{"formula": "TaMo2N3", "sg": "Pmm2", "xc": "DFT-PBE", "incompressibility [GPa]": 337}
{"formula": "Mg2WMoO8", "sg": "C2", "xc": "PET-OMat-S (machine-learned potential)", "incompressibility [GPa]": 42}
{"formula": "Al4Sb3As", "sg": "P-43m", "xc": "MACE-MPA-0 (machine-learned potential)", "incompressibility [GPa]": 56}
{"formula": "WMoS2Te2", "sg": "Cm", "xc": "PET-OMAD-S+D3(BJ) (machine-learned potential)", "incompressibility [GPa]": 67}
{"formula": "HfZrBr8", "sg": "P2", "xc": "MACE-MPA-0+D3(BJ) (machine-learned potential)", "incompressibility [GPa]": 11}
{"formula": "RuIr3O8", "sg": "Cmmm", "xc": "SevenNet-l3i5 (machine-learned potential)", "incompressibility [GPa]": 256}
{"formula": "Fe4Mn2CoPt", "sg": "P4/mmm", "xc": "PET-OMat-S (machine-learned potential)", "incompressibility [GPa]": 182}
{"formula": "GaAl4N5", "sg": "Imm2", "xc": "MACE-MPA-0 (machine-learned potential)", "incompressibility [GPa]": 192}
{"formula": "S", "sg": "Pm-3m", "lab value": "S (orthorhombic, Fddd): bulk modulus 7.7 GPa", "xc": "PET-OMat-S (machine-learned potential)", "incompressibility [GPa]": 90}
{"formula": "Zn5SSe3Te", "sg": "Imm2", "xc": "Stillinger-Weber (force field)", "incompressibility [GPa]": 77}
{"formula": "Cd3Hg2STe4", "sg": "Cm", "xc": "PET-MAD-S 1.6 (machine-learned potential)", "incompressibility [GPa]": 40}
{"formula": "Al5PAs4", "sg": "R3m", "xc": "DFT-PBE", "incompressibility [GPa]": 70}
{"formula": "Ag4LiZn3", "sg": "Im-3m", "xc": "PET-OMat-S (machine-learned potential)", "incompressibility [GPa]": 77}
{"formula": "cubic GaAs", "lab value": "bulk modulus 75 GPa (cubic)", "xc": "DFT-PBEsol", "incompressibility [GPa]": 69}
{"formula": "Sr3Ta2NbO9", "sg": "P-3m1", "xc": "MACE-MPA-0 (machine-learned potential)", "incompressibility [GPa]": 177}
{"formula": "ilmenite-type LiNbO3", "sg": "R-3", "lab value": "LiNbO3 (R3c): bulk modulus 112 GPa", "xc": "DFT-PBEsol", "incompressibility [GPa]": 89}
{"formula": "Na3SI", "sg": "Pm-3m", "xc": "WC", "incompressibility [GPa]": 20}
{"formula": "Sc3GaAl4N8", "sg": "R-3m", "xc": "PET-OMat-S (machine-learned potential)", "incompressibility [GPa]": 223}
{"formula": "MgZnSSe", "sg": "P3m1", "xc": "PET-OMAD-S (machine-learned potential)", "incompressibility [GPa]": 57}
{"formula": "Si3Ge", "sg": "P-4m2", "xc": "DFT (r2SCAN)", "incompressibility [GPa]": 91}
{"formula": "TaTe4", "sg": "P4/mcc", "xc": "DFT-PBE", "incompressibility [GPa]": 33}
{"formula": "Ga4AsPSb2", "sg": "Pm", "xc": "DFT (r2SCAN)", "incompressibility [GPa]": 64}
{"formula": "Ta2NbN3", "sg": "P-6", "xc": "MACE-MPA-0 (machine-learned potential)", "incompressibility [GPa]": 362}
{"formula": "CoAuSi2", "sg": "Pmc21", "xc": "DFT-PBE", "incompressibility [GPa]": 148}
{"formula": "Y3Sc4N7", "sg": "R3m", "xc": "PET-OMat-S (machine-learned potential)", "incompressibility [GPa]": 173}
{"formula": "Al4As3P", "sg": "P-43m", "xc": "GFN1-xTB (tight binding)", "incompressibility [GPa]": 68}
{"formula": "ZrTiSi2", "sg": "Pmc2_1", "xc": "SevenNet-l3i5 (machine-learned potential)", "incompressibility [GPa]": 143}
{"formula": "CaPbTe2", "sg": "R-3m", "xc": "PET-OMat-S (machine-learned potential)", "incompressibility [GPa]": 37}
{"formula": "Zn8SeS3Te4", "sg": "I-4m2", "xc": "PET-OMAD-S (machine-learned potential)", "incompressibility [GPa]": 58}
{"formula": "Zr2TiPdSi4", "sg": "Pm", "xc": "PET-OMAD-S (machine-learned potential)", "incompressibility [GPa]": 136}
{"formula": "InGaS2", "sg": "R3m", "xc": "PET-OMAD-S+D3(BJ) (machine-learned potential)", "incompressibility [GPa]": 40}
{"formula": "Ta5NbCN2", "sg": "P1", "xc": "MACE-MPA-0 (machine-learned potential)", "incompressibility [GPa]": 287}